DFT results

* Na2InSbSe4 in P2/m: r2SCAN+rVV10 mean electron mass 0.34 electron masses
* CeGaSn2Cl8 in P-1: r2SCAN+U electrons per atom (filled shells, Ce 5d) 1.5, electrons per atom (filled shells, Ce 4f) 1.2, band centre from the valence band top (filled shells, Ce 4f) -0.13 eV, electrons per atom (filled shells, Ga 4s) 2.0, band centre from the valence band top (filled shells, Ga 4s) -2.97 eV, electrons per atom (filled shells, Ga 4p) 0.8
* LiPrGe2 in Pnma: r²SCAN nearest neighbours (Ge–Ge) 2.52 Å, nearest neighbours (Li–Ge) 2.59 Å, nearest neighbours (Pr–Ge) 3.11 Å
* ordered Mg1.5Zn0.5In in P4/mmm: r²SCAN permittivity at 633 nm (ε1) -27, permittivity at 633 nm (ε2) 31
* La3AgAl3Si2 in P-62m: r²SCAN electrons per atom (filled shells, Al 3p) 2.1, band centre from the Fermi level (filled shells, Al 3p) -2.87 eV, electrons per atom (filled shells, Si 3p) 2.8, band centre from the Fermi level (filled shells, Si 3p) -2.38 eV
* Y5In3S in P63/mcm: r²SCAN net moment 0.10 μB per atom
* Tl3Pu3TiS8 in R-3m: r2SCAN+rVV10 shifted to the HSE06 gap calculated onset above band gap 0.04 eV, onset of direct absorption at 10 per μm 1.65 eV, direct absorption at 589 nm 12 per μm, efficiency of an ideal solar cell 0.5 μm thick by direct absorption 32.6 %
* ThOs2B2 in Fddd: r²SCAN absorption of a small sphere in water (400 to 700 nm) 11 μm²/μm³, absorption of a small sphere in water (700 to 1350 nm) 4.2 μm²/μm³